First-principles data

formula & theory & remark & result \\
\hline
film of face-centered cubic Th(100) on cubic SrO(100) & r2SCAN+rVV10 & this method failed a lab check: work of separation & work of separation 1.43 J/m² \\
film of hexagonal BaAgP(10-12) on hexagonal MoSe$_{2}$(0001), lattice match 2 & r2SCAN+rVV10 & - & work of separation 0.595 J/m²; shortest distance across 2.93 Å; interface dipole -1.26 eV \\
film of orthorhombic Sr$_{3}$GeO(100) on cubic BaZrO$_{3}$(110) & r2SCAN+rVV10 & - & work of separation 0.786 J/m²; shortest distance across 2.33 Å; interface dipole -0.376 eV \\
film of hexagonal Mo$_{2}$GaC(0001) on cubic SrTl(111) & r2SCAN+rVV10 & - & work of separation 2.56 J/m²; shortest distance across 2.82 Å; contact potential 1.12 eV \\
film of tetragonal Mo$_{2}$B(001) on cubic Fe(100) & r2SCAN+rVV10 & - & work of separation 5.24 J/m²; shortest distance across 2.40 Å; contact potential 0.905 eV \\
R-3m KTbS2(10-14) on Pm-3m SrTiO3(110) & r2SCAN+rVV10 & - & work of separation 0.765 J/m²; shortest distance across 2.26 Å; interface dipole -0.0502 eV \\
film of body-centered cubic Nb(110) on tetragonal La$_{2}$Pd$_{2}$O$_{5}$(100) & r2SCAN+rVV10 & this method failed a lab check: work of separation & work of separation 3.90 J/m² \\
I41/amd Sn(100) on Im-3m W(110) & r2SCAN+rVV10 & - & work of separation 3.22 J/m²; shortest distance across 2.81 Å; contact potential -0.833 eV \\
I4/mcm TlInSe2(100) on I41/a SrMoO4(101) & r2SCAN+rVV10 & - & work of separation 0.314 J/m²; shortest distance across 2.51 Å; interface dipole 1.01 eV \\
film of hcp Er(0001) on rhombohedral TlBiTe$_{2}$(0001) & r2SCAN+rVV10 & this method failed a lab check: work of separation & work of separation 1.83 J/m² \\
film of orthorhombic SiSe$_{2}$(110) on cubic KZnF$_{3}$(100) & r2SCAN+rVV10 & - & work of separation 0.259 J/m²; shortest distance across 2.72 Å; interface dipole -0.633 eV \\
I4/mmm Pt2Si(112) on R-3m Ba3P2O8(01-15) & r2SCAN+rVV10 & this method failed a lab check: work of separation & work of separation 0.765 J/m² \\
film of rock-salt ThGe(100) on TiO$_{2}$(100) [P4$_{2}$/mnm] & r2SCAN+rVV10 & this method failed a lab check: work of separation & work of separation 1.07 J/m² \\
Fm-3m Ag(110) on F-43m CdSe(110), fit 2 & r2SCAN+rVV10 & this method failed a lab check: work of separation & work of separation 0.954 J/m² \\
film of CrB-type TaB(111) on cubic Ba$_{3}$SnO(100), lattice match 3 & r2SCAN+rVV10 & - & work of separation 1.80 J/m²; shortest distance across 1.96 Å; contact potential 1.73 eV \\
P63/mmc Er(10-10) on Cmcm TaB(111) & r2SCAN+rVV10 & - & work of separation 3.47 J/m²; shortest distance across 2.64 Å; contact potential -0.848 eV \\